## BaCuGe2 (barium copper germanide) (R-3m), at the lattice parameters of BaPdGe2
GGA-PBEsol results
mean Fermi velocity: 5.625 10⁵ m/s
Drude plasma energy (mean over directions): 4.297 eV
Drude plasma energy (in the basal plane): 4.707 eV
Drude plasma energy (along c): 3.329 eV
resistivity times mean free path, ρλ (mean over directions): 15.74 10⁻¹⁶ Ω m²
resistivity times mean free path, ρλ (in the basal plane): 13.43 10⁻¹⁶ Ω m²

## HfTi2Ga (P4/mmm)
WC results
remark: doubtful
mean Fermi velocity: 2.316 10⁵ m/s